Calculated properties

Compound  Symmetry  System  Functional  Remark  Result  experiment
MnZn (110)  Pm-3m, cubic  17.0 Å thick film  DFT (LDA)  not the ground state  surface energy 2.60 J/m2  -
HfNiSi2  Pmn21, orthorhombic  -  DFT-PBE  -  density of states within about 0.4 eV of the Fermi level 0.306 states/eV per atom  -
ScZn2Te3H (11-20)  P-6m2, hexagonal  3.9 Å thick film  DFT-PBEsol  -  surface energy 0.18 J/m2  -
GeSi2N4  P21/m, monoclinic  C_N center (site 1 of 4), 12.5% C substitution  DFT-HSE06  -  calculated widest gap near the Fermi level 1.655 eV; calculated gap between filled and empty levels 0.000 eV  -
VCr2SeSTe4  -  Te_Cr[0] center (6-fold site) in a sheet, 27-atom simulation cell  DFT-PBEsol  not the ground state; doubtful  height between the outermost atoms 3.937 Å; mean outward shift of the defect site's first shell of neighbours 0.228 Å; largest shift of a host atom 0.508 Å  -
InAlN2  P3m1, trigonal  Sn_In center (site 3 of 3), 1 out of 9  DFT-r2SCAN  -  substitution energy 1.25 eV  -
NbWGe2Si2  Cm  -  rev-vdW-DF2  -  density of states within about 0.2 eV of the Fermi level 0.269 states/eV per atom  -
WMo3Se8  Pmm2, orthorhombic  Mo_Se[0] center (site 1 of 4), 24-atom simulation cell  DFT-r2SCAN  -  largest spin moment on one atom 1.887 μB  -
MgCd2S2Se (11-20)  P3m1, trigonal  6.3 Å thick film  DFT-PBE  -  ionization energy 5.97 eV  -
hexagonal barium iodide  -  -  DFT-PBE  -  lattice constant a 9.255 Å; lattice constant c 5.267 Å  a = 9.147, c = 5.173 Å (anti-Fe2P type, powder, high-pressure form)
MgCr2Se4  Fd-3m  -  DFT-PBEsol  -  volume 21.3 Å³/atom  -
Co3Ag  Pm-3m, cubic  -  EAM (force field)  doubtful: the cell and its end members may not have kept one structure  energy of mixing from Ag and Co in the Fm-3m structure 176.7 meV/atom  -
CdHgAsI  R3m  (11-20) surface, 4.6 Å film  DFT-PBEsol  -  calculated band gap 2.20 eV  -
GeSc2Se2Te2 (100)  Imm2, orthorhombic  14.0 Å thick film  DFT-PBE  -  ionization energy 4.52 eV  -
TaTiO4 (010)  Cmmm, orthorhombic  6.8 Å thick film  vdW-DF-C09  -  work function 4.11 eV  -
Co2P  Pnma  (010) surface, 5.2 Å film  DFT-PBEsol  -  mean distance to the nearest neighbour 2.181 Å; distance between the film's outermost nuclei 3.643 Å; shortest distance between two atoms 2.166 Å  -